Task: estimate the PBE result for ordered NaBr0.75Cl0.25 (space group Pm-3m, #221).
Answer: Debye temperature from elastic wave velocities 224.3 K

Q: What does MACE-MPA-0 (machine-learned potential) give for InGaAl2O6 (space group Cm, #8)?
A: The Debye temperature from elastic wave velocities is 560.9 K.

Q: What does r2SCAN give for Hf2CN (space group P4/mmm, #123)?
A: The Debye temperature from elastic wave velocities is 560.8 K.

Q: What does SevenNet-0+D3(BJ) (machine-learned potential) give for LaYZr2O7 (space group Imma, #74)?
A: The Debye temperature from elastic wave velocities is 512.9 K.

Task: estimate the PET-OMAD-S+D3(BJ) (machine-learned potential) result for In2GaAl2As5 (space group R3m).
Answer: Debye temperature from elastic wave velocities 281.3 K

Q: What does PBE give for NaAgLi2S2 (space group P-4m2, #115)?
A: The Debye temperature from elastic wave velocities is 279.6 K.

Task: estimate the SevenNet-0 (machine-learned potential) result for Fe2PtNi9 (space group Cmmm, #65).
Answer: Debye temperature from elastic wave velocities 358.0 K

Task: estimate the PET-MAD-S 1.6 (machine-learned potential) result for SnSi3C4 (space group Cm).
Answer: Debye temperature from elastic wave velocities 558.4 K

Q: What does WC give for Ba2BiSbO4Cl2 (space group Amm2)?
A: The Debye temperature from elastic wave velocities is 233.8 K.

Task: estimate the PBE result for HfWO4 (space group P-1, #2).
Answer: Debye temperature from elastic wave velocities 461.0 K

Q: What does PBEsol give for ordered CdTe0.5S0.5 (space group P-4m2, #115)?
A: The Debye temperature from elastic wave velocities is 179.8 K.

Task: estimate the PBEsol result for AuCdSn2 (space group P-3m1).
Answer: Debye temperature from elastic wave velocities 160.7 K